Simulation summary

Crystal & Case & Theory & Remark & Result \\
\hline
protolytic elimination of HCl from HfCl$_4$ + HCOOH to form Hf(HCOO)Cl$_3$ in the gas phase & - & ωB97M-V//ωB97X-D3(BJ) & this method missed its lab check on activation energies & activation enthalpy at 298 K (from separated reactants, singlet path) 2.6 kJ/mol \\
the gas-phase reaction BH2(OEt) → BH3 + MeCHO & - & r²SCAN-D4//PBE0-D3(BJ) & not checked against measurements; the saddle lies below the separated products & activation enthalpy at 298 K (one step) 188.9 kJ/mol \\
exchange reaction SiCl(CH$_3$)$_3$(g) + AlH$_3$(g) → SiHCl(CH$_3$)$_2$(g) + AlH$_2$(CH$_3$)(g) & - & ωB97M-V//ωB97X-D3(BJ) & not checked against measurements & activation enthalpy at 298 K (from separated reactants, singlet path) 94.0 kJ/mol \\
gas-phase reaction HfCl3(NHMe) → HfHCl3 + HN=CH2 & - & PBE0-D3(BJ) & not checked against measurements; the saddle lies below the separated products & activation enthalpy at 298 K (one step) 193.3 kJ/mol; activation entropy at 298 K and 1 bar (one step) -13 J/(mol K) \\
the gas-phase oxidative addition MoCp2 + SiH2Cl2 → Mo(SiH2Cl)Cp2Cl & - & PBE0-D3(BJ)//ωB97X-D3(BJ) & the same calculation in ωB97M-V missed its lab check on activation energies & activation enthalpy at 298 K (from separated reactants, triplet path) -14.2 kJ/mol \\
gas-phase reaction Al(N(CH3)2)2(hfac) → Al(CH3NCH2)(hfac) + HN(CH3)2 & hfac: hexafluoroacetylacetonate & ωB97M(2)//PBE0-D3(BJ) & the same calculation in ωB97M-V missed its lab check on main-group barriers; the saddle lies below the separated products & activation enthalpy at 298 K (one step) 233.9 kJ/mol \\
gas-phase reaction Ti(NEt2)(OMe)3 → Ti(NHEt)(OMe)3 + C2H4 & - & r²SCAN-D4//PBE0-D3(BJ) & not checked against measurements & activation enthalpy at 298 K (one step) 261.6 kJ/mol \\
gas-phase reaction SeH(OtBu) → Se + tBuOH & - & ωB97M-V//PBE0-D3(BJ) & not checked against measurements; the products need a change of spin & activation enthalpy at 298 K (one step) 166.7 kJ/mol; Gibbs energy of activation at 298 K and 1 bar (one step) 167 kJ/mol; Gibbs energy of activation at 500 K and 1 bar (one step) 168 kJ/mol; Gibbs energy of activation at 700 K and 1 bar (one step) 169 kJ/mol \\
gas-phase reaction Hf(N(CH3)2)3Cp + Si(NH2)4 → Hf(NHSi(NH2)3)(N(CH3)2)2Cp + HN(CH3)2 & second reactant: a molecular model of an amino group; surface modeled: silicon nitride & PBE0-D3(BJ)//ωB97X-D3(BJ) & not checked against measurements; another of the model's groups binds in the highest saddle, which may lie too low & activation enthalpy at 298 K (from separated reactants, singlet path) -0.1 kJ/mol \\
the gas-phase reaction Ga(tBu)3 + NH3 → Ga(tBu)2(NH2) + isobutane & - & r²SCAN-D4//PBE0-D3(BJ) & not checked against measurements; the barrier from the reactants' complex may be much higher & activation enthalpy at 298 K (one step, from separated reactants) 45.6 kJ/mol \\
the gas-phase reaction La(OEt)3 + H2O → La(OH)(OEt)2 + EtOH & - & PBE0-D3(BJ) & not checked against measurements; the saddle lies below the separated products; the reactants first form a complex; the barrier from the reactants' complex may be much higher & activation enthalpy at 298 K (one step, from separated reactants) -64.9 kJ/mol; activation entropy at 298 K and 1 bar (one step, from separated reactants) -157 J/(mol K) \\
the gas-phase reaction Nb(OiPr)5 → Nb(OH)(OiPr)4 + propene & - & ωB97M-V//PBE0-D3(BJ) & not checked against measurements & activation enthalpy at 298 K (one step) 222.3 kJ/mol; Gibbs energy of activation at 298 K and 1 bar (one step) 223 kJ/mol; Gibbs energy of activation at 500 K and 1 bar (one step) 224 kJ/mol; Gibbs energy of activation at 700 K and 1 bar (one step) 224 kJ/mol \\
gas-phase reaction AlBr3 + H2S → AlBr2(SH) + HBr & - & CCSD(T)//ωB97M-V & not checked against measurements; the saddle lies below the separated products; the barrier from the reactants' complex may be much higher & activation enthalpy at 298 K (one step, from separated reactants) 20.1 kJ/mol \\
gas-phase reaction Al(Me-amd)I2 → Al(CH3)I2 + CH3NCNCH3 & Me-amd: N,N'-dimethylacetamidinate & optB88-vdW//PBE0-D3(BJ) & the same calculation in ωB97M-V missed its lab check on main-group barriers; the saddle lies below the separated products; a bond opens before this saddle, over an unknown barrier & activation enthalpy at 298 K (one step) 228.9 kJ/mol \\
the gas-phase reaction ZrCl3(OEt) → ZrCl3(OH) + C2H4 & - & ωB97M-V//PBE0-D3(BJ) & not checked against measurements & activation enthalpy at 298 K (one step) 251.9 kJ/mol; Gibbs energy of activation at 298 K and 1 bar (one step) 251 kJ/mol; Gibbs energy of activation at 500 K and 1 bar (one step) 249 kJ/mol; Gibbs energy of activation at 700 K and 1 bar (one step) 248 kJ/mol \\
gas-phase reaction Ag(NEt2) → Ag(NHEt) + C2H4 & - & CCSD(T)//PBE0-D3(BJ) & not checked against measurements & activation enthalpy at 298 K (one step) 206.8 kJ/mol \\
gas-phase reaction NiCp2 + H2 → NiCpH + CpH & - & PBE0-D3(BJ) & not checked against measurements; the saddle lies below the separated products; oxidative addition wasn't searched & activation enthalpy at 298 K (one step, from separated reactants) 143.0 kJ/mol; activation entropy at 298 K and 1 bar (one step, from separated reactants) -91 J/(mol K) \\
the gas-phase reaction TeH(tBu) → TeH2 + Me2C=CH2 & - & CCSD(T)//PBE0-D3(BJ) & not checked against measurements; a large T1 diagnostic & activation enthalpy at 298 K (one step) 192.0 kJ/mol \\
the gas-phase reaction WF6 + B(OH)(OSiH3)2 → W(OB(OSiH3)2)F5 + HF & second reactant: a molecular model of boron's hydroxyl; surface modeled: silica & PBE0-D3(BJ)//ωB97X-D3(BJ) & not checked against measurements & activation enthalpy at 298 K (from separated reactants, singlet path) 80.2 kJ/mol \\
the gas-phase reaction HfCpCl3 + Si(OH)2(OSiH3)2 → Hf(OSi(OH)(OSiH3)2)Cl3 + CpH & second reactant: a molecular model of a geminal silanol; surface modeled: silica & ωB97M-V//ωB97X-D3(BJ) & not checked against measurements; another of the model's groups binds in the highest saddle, which may lie too low; part of the path wasn't followed, so the barrier may be higher & activation enthalpy at 298 K (from separated reactants, singlet path) 38.7 kJ/mol \\
gas-phase reaction Ga(NHtBu)3 → Ga(NH2)(NHtBu)2 + Me2C=CH2 & - & ωB97M(2)//PBE0-D3(BJ) & not checked against measurements & activation enthalpy at 298 K (one step) 274.9 kJ/mol \\
gas-phase reaction AlEt2Cl + H2O → AlEt2(OH) + HCl & - & CCSD(T)//ωB97M-V & not checked against measurements; the saddle lies below the separated products; the reactants first form a complex; the barrier from the reactants' complex may be much higher & activation enthalpy at 298 K (one step, from separated reactants) 0.7 kJ/mol \\
the gas-phase protolysis HfF4 + HCOOH → Hf(HCOO)F3 + HF & - & r²SCAN-D4//ωB97X-D3(BJ) & the same calculation in ωB97M-V missed its lab check on activation energies; the saddle lies below the separated products & activation enthalpy at 298 K (from separated reactants, singlet path) -22.6 kJ/mol \\
gas-phase reaction Ti(OMe)3(OiPr) → TiH(OMe)3 + Me2CO & - & CCSD(T)//PBE0-D3(BJ) & not checked against measurements; the saddle lies below the separated products & activation enthalpy at 298 K (one step) 188.7 kJ/mol \\